Simulation summary

crystal & space group & theory & energy above the convex hull [meV per atom] & D_calc [g/cm^3] \\
\hline
Zn₂Cr₂O₇ & Cm, No. 8 & r2SCAN+U & 78 & 4.33 \\